First-principles data

rVV10 run on SnPtS₂Se (C2/m, #12) finished: Sn-site bond length averaged over the 4 nearest neighbours = 2.507 Å